Computed values

clean W(110), ordered monolayer of the carboxylic acid C11H5F17O2 (R-COOH → RCOO* + ½ H2, R = 1H,1H,2H,2H-perfluorodecyl), 2.36 molecules per nm², 1 per cell by BEEF-vdW on rev-vdW-DF2 geometries (remark: this kind of calculation missed its lab check; such changes were mostly too negative) -> work function difference (coated minus uncoated) -1.30 eV
*Al(CH3)3 → *Al(CH3)2 + *CH3 on Ru(0001) (CH3 precoverage 5.9 nm⁻²), 1.02 nm² cell by r2SCAN+rVV10//rev-vdW-DF2 (remark: the same calculation in rev-vdW-DF2 missed its lab check on clean surfaces' barriers; the layer rearranges into a higher form than its reference, and a lower one may exist) -> energy barrier for the surface reaction from the adsorbed initial state 0.37 eV, transition-state energy relative to the gas-phase reactant -1.06 eV
single gas-phase pair of neutral K and W atoms, lowest electronic state found by scalar-relativistic r2SCAN -> energy of the HOMO with the atoms 1.3 Å apart -3.67 eV, energy of the HOMO with the atoms 1.4 Å apart -3.15 eV, energy of the HOMO with the atoms 1.5 Å apart -2.78 eV, energy of the HOMO with the atoms 1.6 Å apart -2.86 eV, energy of the HOMO with the atoms 1.8 Å apart -3.20 eV, energy of the HOMO with the atoms 2 Å apart -3.57 eV
hydroxylated β-Ga2O3(010) slab with terminal and bridging OH densities of 5.8 and 5.8 nm⁻², respectively, plus 0.7 adsorbed HCl per nm², 1.37 nm² cell by rev-vdW-DF2//r2SCAN+rVV10 -> ΔE_vac vs. the unmodified surface (referenced to the potential deep in the slab) 0.27 eV
molybdenum disilicide, step along [1-10] on the (110) surface, C11b structure, unreconstructed, one layer high, from the vicinal (1 1 -1) surface with terraces 7.8 Å wide, second lowest-energy edge termination in PBEsol at midway chemical potentials, whose least coordinated atom is Si with 5 neighbours, stoichiometric by r2SCAN+rVV10 on rescaled PBEsol geometries (remark: this method missed its lab check) -> formation energy per step-edge period 693 meV, formation energy per unit length of step edge 153.2 meV/Å
Co(CO)2(NO)/CoSi2(110) with mixed Co/Si termination by r2SCAN+rVV10//rev-vdW-DF2 (remark: the same calculation in rev-vdW-DF2 missed its lab check) -> energy of formation from Co(s), CH4(g), H2O(g), NH3(g) and H2(g) 5.45 eV
low-density amorphous InGaZnO4 (4.75 g/cm³), O atom (bonded to 2 In and 1 Ga; 3.48 Å from the defect) at interstitial H (charge -1; as H on metal; nearest metals In at 1.8 Å, Ga at 2.8 Å, In at 3.1 Å, In at 3.1 Å and Zn at 3.2 Å) by HSE06 on r2SCAN geometries (remark: such values missed their lab check; a learned potential made the glass; usually not the lowest form at this charge) -> NQCC C_Q for ¹⁷O 3.44 MHz
amorphous In-Ga oxide (In:Ga = 1:2), In atom (bonded to 6 O; 2.70 Å from the defect) at an O vacancy holding two H (charge +2; as one H on metal and a hydroxyl; the missing O was bonded to 1 In and 2 Ga; nearest metals Ga at 1.8 Å, In at 2.1 Å, Ga at 2.2 Å, In at 3.3 Å and Ga at 3.6 Å) by HSE06 on r2SCAN geometries (remark: such values missed their lab check, which had only other elements; a learned potential made the glass; the structure isn't a minimum in HSE06) -> ¹¹⁵In quadrupolar coupling constant C_Q -167 MHz
gas-phase reaction Zr(NMe2)3(NEt2) → Zr(NHEt)(NMe2)3 + C2H4 by PBE0-D3(BJ) (remark: not checked against measurements) -> one-step activation enthalpy at 298 K 263.7 kJ mol⁻¹, activation entropy ΔS‡ at T = 298 K and p = 1 bar for a single step -4 J/(mol K)
hexagonal lanthanum(III) oxide (P-3m1, no. 164), O_i center, charge -1, spin 1/2, about C2h symmetry, nucleus: La with 7 O at 2.27 to 2.80 Å, 4.89 Å from the atom with the most spin, mean of 4 alike by PBEsol on HSE06 geometries (remark: this charge is never the stable one) -> Voronoi spin population of the atom 0.001 electrons
amorphous Ga-Zn oxide (Ga:Zn = 1:1), O atom (bonded to 2 Ga and 1 Zn; 3.30 Å from the defect) at interstitial H (charge -1; as a hydroxyl; nearest metals Ga at 2.2 Å, Ga at 2.4 Å, Zn at 2.4 Å, Zn at 2.6 Å and Zn at 2.7 Å) by r²SCAN (remark: such values missed their lab check; a learned potential made the glass; metals trap two of the electrons, and in HSE06 such forms are almost never as stable as charge +1; includes a lasting rearrangement of the glass) -> NQCC C_Q for ¹⁷O -5.05 MHz, quadrupolar asymmetry 0.86
Li2AgSn (F-43m, no. 216) by LAK (remark: not checked against measurements) -> ballistic-limit conductance per cross-sectional area, current crossing the (001) plane 0.611 ×10¹⁵ S/m², ballistic-limit conductance per cross-sectional area, current crossing the (110) plane 0.610 ×10¹⁵ S/m², ballistic-limit conductance per cross-sectional area, current crossing the (111) plane 0.626 ×10¹⁵ S/m², direction-averaged specific Sharvin conductance 0.616 ×10¹⁵ S/m²
gas-phase reaction e + RuOCl2 → RuCl2 + O⁺ + 2e by ωB97M-V//ωB97X-D3(BJ) (remark: not checked against measurements; a ground state's spin is unsure) -> thermochemical reaction threshold ΔE(0 K) 17.83 eV
amorphous In-Ga-Zn oxide (In:Ga:Zn = 4:1:1), O atom (neighbours In at 2.10 Å (which has 5 O), In at 2.15 Å (5 O), In at 2.18 Å (4 O); 2.34 Å from the defect) at an O vacancy holding one H (charge -1; as H on metal; the missing O was bonded to 2 In, 1 Ga and 1 Zn; nearest metals Zn at 1.8 Å, In at 1.8 Å, Zn at 2.5 Å, In at 2.7 Å and In at 3.5 Å) by r2SCAN ΔSCF (remark: not checked against measurements; a learned potential made the glass; it may ionize in a larger cell; metals trap two of the electrons, and in HSE06 such forms are almost never as stable as charge +1; without the cell's charged background, about 0.2 eV higher per unit of positive charge) -> EB(O 1s) − ⟨EB(O 1s, defect-free film)⟩ -0.96 eV
Si2Cl6(ads) → 2 SiCl3(ads) on CoSi(100) with Co/Si termination by rev-vdW-DF2 (remark: not checked against measurements) -> ΔrE for separately adsorbed species -1.21 eV
wurtzite Al0.75Sc0.25N with Ga on 25% of the cation sites, stress-free, one quasi-random Al24Sc12Ga12N48 cell, uniform polarization reversal through the layered hexagonal structure by r2SCAN+rVV10 -> volume per cation site at the transition state 21.80 Å3, saddle-point c/a ratio 1.279, calculated energy band gap (at the transition state) 2.35 eV
alpha-quartz SiO2 (P3221), Al on Si's site next to interstitial Cu, charge +1, spin 1/2, about C1 symmetry, nucleus: O with 2 Si at 1.68 Å and 1 Cu at 1.92 Å, 1.92 Å from the atom with the most spin by HSE -> ¹⁷O principal hyperfine coupling constant (smallest in magnitude) -18.1 MHz, intermediate-magnitude principal value of the ¹⁷O hyperfine tensor -18.2 MHz, ¹⁷O HFC principal value Aii (greatest in magnitude) -39.3 MHz, A_iso^core(¹⁷O) 4.56 MHz
Mo(C6H6)2 adsorbed on the hydroxylated monoclinic ZrO2 (-111) surface (4.5 bridging OH/nm²), coverage 0.75 per nm², intact by HSE06-D3//r2SCAN+rVV10 (remark: not checked against measurements) -> adsorption energy E_ads (negative = exothermic) -1.14 eV
zincblende Si0.5Ge0.5, C_Si–H_i, an ordered alloy, charge 0, spin 1/2, about C3v symmetry, nucleus: Ge with 4 Si at 2.39 to 2.40 Å, 3.65 Å from the atom with the most spin, mean of 3 alike by DD-PBE0 on HSE06 geometries -> Voronoi spin population of the atom 0.032 electrons
free-standing 2H-WSe2 monolayer with an adsorbed Na atom by HSE (remark: depends on the cell's size; such values missed their lab check) -> (+/0) charge transition level above the VBM 1.60 eV, donor ionization energy (+/0) 0.47 eV, position of the +1/0 defect transition level relative to E_vac -3.87 eV, acceptor ionization energy (0/-) 2.32 eV, (0/-) charge transition level below the CBM -0.25 eV, position of the 0/-1 defect transition level relative to E_vac -3.15 eV
BPSG with an atomic ratio B:P:Si = 3:2:14 (modeled as Si28B6P4O75), one CO2 molecule, at one cell's bottleneck, in a ring of 5 Si, 1 B, 1 P and 7 O atoms, centred 2.19 Å from the nearest atom of the undisturbed glass, closest contact O to B 2.41 Å by r2SCAN+rVV10 (remark: the glass is a bond-switching model) -> jump distance 6.7 Å, maximum displacement of any glass atom between the initial and final states of the hop 0.2 Å, single-jump Ea from the less stable side (coarser settings) 0.89 eV, single-jump Ea from the more stable side (coarser settings) 0.94 eV
monoclinic (P21/c) Hf0.5Zr0.5O2 with Al on 6.25% of the cation sites, Si on 3.12% of the cation sites and compensating vacancies on 1.56% of the O sites, stress-free, one quasi-random Zr15Hf14Al2SiO63 cell by r2SCAN+rVV10 -> lattice parameter β of the monoclinic cell 99.1 deg, cell volume divided by the number of cation sites 34.37 Å3
atomic F adsorbed on hydroxylated α-Al2O3(0001), with 15.3 bridging OH per nm², coverage 0.73 per nm² by RPBE-D3//r2SCAN+rVV10 (remark: not checked against measurements; at best metastable, as a reacted form is lower in r2SCAN+rVV10) -> adsorption energy E_ads (negative = exothermic) -1.48 eV, E(adsorbate/surface) − E(surface) − ½E(F2) -0.50 eV
SiN:H (amorphous, H content 20 at.%, model Si44N62H26), one Ne atom, at one cell's lowest site, centred 2.18 Å from the nearest atom of the undisturbed glass, closest contact Ne to H 2.26 Å, at rest by r2SCAN+rVV10 (remark: the glass is a bond-switching model) -> Bader charge on Ne -0.04 e, maximum atomic displacement of the glass 0.12 Å, glass strain energy 0.02 eV